- YSc3O6 [Ia-3]: DD-r2SCANH with spin-orbit coupling calculated electronic band gap 6.44 eV
- MnIn2F6 [Pnma]: r2SCAN+U mean atomic volume 16.6 Å^3/atom
- Mn$_{2}$V$_{3}$O$_{8}$ [Pca2$_{1}$]: r2SCAN+U+rVV10 largest site-resolved magnetic moment 4.07 μB, magnetization 1.06 T, energetic preference for ferromagnetism over the lowest-lying alternative ordering 2 meV per magnetic atom
- ThNiAl [P-62m]: anisotropic Eliashberg theory in r2SCAN r2SCAN superconducting critical temperature from the anisotropic Eliashberg equations 0.1 K
- Y$_{3}$NiZn$_{3}$Ge$_{2}$ [P-62m]: time-dependent r2SCAN main peak position of the TDDFT energy-loss function 15.3 eV
- La3Mo2O10 [P1]: derived from Berry phases for the Born charges (r2SCAN+U) maximum principal-axis Born charge Z* for Mo 6.87 e
- Ba$_{4}$SnS$_{5}$ [I4/m]: r2SCAN+rVV10 G 25 GPa, modulus of elasticity in tension 65 GPa
- Cu$_{2}$CdO$_{4}$ [I4$_{1}$/a]: r2SCAN+U total magnetic moment per atom 0.00 μ_B/atom
- PbNiF$_{6}$ [R-3]: r²SCAN largest site-resolved magnetic moment 1.70 μB, magnetization 0.00 T, energetic preference for ferromagnetism over the lowest-lying alternative ordering -5 meV per magnetic atom
- EuY$_{2}$O$_{4}$ (100) surface [Fd-3m]: r²SCAN (remark: may be polar) surface energy per unit area 1.12 J/m2
- Fe$_{6}$Ge$_{5}$ (100) surface [C2/m]: r²SCAN (remark: perhaps lowered by a distortion) surface energy per unit area 1.24 J/m2
- TlAlF$_{4}$ (100) surface [C2/c]: r²SCAN (remark: may be polar) surface energy per unit area 1.96 J/m2